Simulation summary

Compound & Space group & Case & Functional & Result \\
\hline
TaSn2S3Se3 & P3m1 & Br substituting for Se (site 1 of 3), 16.7% Br & OFR2 & density of states within about 0.4 eV of the Fermi level 0.329 states/eV per atom \\
Au$_{2}$CuTe$_{4}$ & C2/m, #12 & - & PBEsol & energy of formation -0.02 eV per atom \\